Simulation summary

compound	symmetry	case	method	remark	result
Ag5 cluster on Ag(111)	-	adsorption only, no surface reaction	RPBE	the same calculation in r2SCAN+rVV10 missed its lab check	energy of the heaped or upright form less the flat-lying form 0.11 eV
non-crystalline In-Zn oxide of metal composition In:Zn = 5:1	-	O atom (bonded to 3 In and 1 Zn; to 3 In without the defect; 2.46 Å from the defect) at interstitial H (charge -1; as H on metal; nearest metals In at 2.0 Å, In at 2.0 Å, In at 2.7 Å, In at 3.1 Å and In at 3.2 Å)	HSE06 on r²SCAN geometries	such values missed their lab check; a learned potential made the glass; usually not the lowest form at this charge; includes a lasting rearrangement of the glass	C_Q (e²qQ/h) of ¹⁷O -2.66 MHz
InGaZnO4 in the amorphous phase	-	In atom (with a share of the trapped electrons; neighbours O at 2.13, 2.13, 2.15 and 2.34 Å; nearest metal In at 2.92 Å; 5.3 Å from the defect) at interstitial H (charge -1; as a hydroxyl; nearest metals Zn at 2.4 Å, Ga at 2.6 Å, In at 2.6 Å, In at 2.9 Å and Zn at 3.2 Å)	LAK on r²SCAN geometries	such values missed their lab check, which had only other elements; a learned potential made the glass; it may ionize in a larger cell; metals trap two of the electrons, and in HSE06 such forms are almost never as stable as charge +1; includes a lasting rearrangement of the glass	nuclear quadrupole interaction constant C_Q(¹¹⁵In) -141 MHz; quadrupolar asymmetry 0.40
the gas-phase reaction HfCpCl3 + Si(OH)(OSiH3)3 → Hf(OSi(OSiH3)3)Cl3 + CpH	-	second reactant: a molecular model of a lone silanol; surface modeled: silica	transition-state theory with Eckart tunneling on r²SCAN-D4//ωB97X-D3(BJ)	not checked against measurements; another of the model's groups binds in the highest saddle, which may lie too low	log10 of the high-pressure-limit rate constant (cm³ molecule⁻¹ s⁻¹) at 100 °C -23.5; log10 of the high-pressure-limit rate constant (cm³ molecule⁻¹ s⁻¹) at 200 °C -22.5; log10 of the high-pressure-limit rate constant (cm³ molecule⁻¹ s⁻¹) at 300 °C -21.8; log10 of the high-pressure-limit rate constant (cm³ molecule⁻¹ s⁻¹) at 400 °C -21.2
MgO	Fm-3m	struck Mg lattice atom, primary knock-on atom with 6 bonds to O, given 97.2 eV of kinetic energy along [-0.1 0.11 -1], 8° from head-on with a bonded neighbor, aimed 0.3 Å wide of the O atom 2.1 Å ahead, one 184-atom simulation at 0 K	r²SCAN	not checked against measurements	excess potential energy ΔE_pot over the pristine lattice at the trajectory's highest-energy snapshot 66.78 eV
baddeleyite-type HfO2	-	(H_i + N_O) complex, -1 charge state, spin-1/2, at the O site with 3 Hf neighbors at an average distance of 2.08 Å, near-C1 symmetry	r²SCAN on HSE06 geometries	this charge is never the stable one	combined contribution of all hydrogen atoms to the net spin magnetisation 0.01 electrons; combined contribution of all hafnium atoms to the net spin magnetisation 0.65 electrons; combined contribution of all nitrogen atoms to the net spin magnetisation 0.01 electrons; combined contribution of all oxygen atoms to the net spin magnetisation 0.34 electrons
CH2CH_ads → C2H2_ads + H_ads on aluminum-terminated Al3Ti(110)	-	-	optB88-vdW//rev-vdW-DF2	not checked against measurements	reaction energy with each species adsorbed separately -0.04 eV
Si–C bond scission in SiF3-CH3, a molecular model of low-k organosilicate glass, via acidic hydrolysis with H3O⁺ in water	-	with 2 extra explicit water molecules and 1 M etchant, via an associative route	PBE0-D3(BJ)/SMD//B3LYP-D4	this method missed its lab check; probably too high, as the hydronium must stay beside the bond	Gibbs energy of activation at 25 °C taken as the largest increase from the reactants or any preceding minimum 181.2 kJ mol⁻¹; common logarithm of the transition-state theory (TST) rate per bond per second in 1 molar etchant at 25 °C -19.0